## MoSi<sub>2</sub> (#139), V_Mo–B complex, B with 4 Si and 3 Mo neighbors
PBEsol on rescaled r2SCAN geometries results
remark: not checked against measurements
E<sub>b</sub> of interstitial B to the vacancy (no ZPE, E<sub>b</sub> > 0 for attraction): 0.60 eV
trapping energy of interstitial boron at the vacancy (positive if trapping is favourable, including r2SCAN zero-point energy): 0.59 eV

## NbAl<sub>3</sub> (#139), V_Nb–B complex, B with 4 Al and 1 Nb neighbors
PBEsol on rescaled r2SCAN geometries results
remark: not checked against measurements; a site further from the vacancy may bind it more
E<sub>b</sub> of interstitial B to the vacancy (no ZPE, E<sub>b</sub> > 0 for attraction): -0.26 eV
trapping energy of interstitial boron at the vacancy (positive if trapping is favourable, including r2SCAN zero-point energy): -0.22 eV